First-principles data

We ran DFT (PBEsol) on AgCuGeS3 (space group P1) and found that its energy of mixing from Cu2GeS3 and Ag2GeS3 in the Imm2 structure is -0.640 meV/atom.